First-principles data

[r²SCAN] fcc Rh Σ3(111)[1-10] symmetrical tilt grain boundary with Mn solute, substituting for Rh on the boundary plane, one solute atom per 0.75 nm² (remark: this method missed its lab check): segregation energy ΔE_seg from a bulk Rh substitutional site (negative if bound) = -0.06 eV